Calculated properties

formula  space group  case  functional  remark  substitution energy [eV]
Zr₂InGa₂  P4/mbm, tetragonal  Pb_Ga, 1 in 12  DFT-HSE06  doubtful: it includes the strain energy of another functional's geometry  1.94